Crystal & Symmetry & Case & Theory & Result & experimental value \\
\hline
rutile-type manganous fluoride & - & - & r²SCAN0 & calculated minimum vertical band gap 6.174 eV; maximum atom-resolved spin moment 4.663 μB & band gap 9.0 eV (rutile), ordered moment 5 μB (rutile, for Mn) \\
Ge2ZrTiO6 & P4/mmm & - & mBJ & calculated minimum vertical band gap 2.489 eV & - \\
ordered Mo$_{0.5}$W$_{0.5}$O$_3$ & P4mm & +1.5% strain applied along the [100] axis & HSE06@PBE & calculated minimum vertical band gap 1.802 eV & - \\
Ba$_2$SnTiO$_6$ & Amm2 & - & DFT (PBE) & calculated minimum vertical band gap 2.433 eV & - \\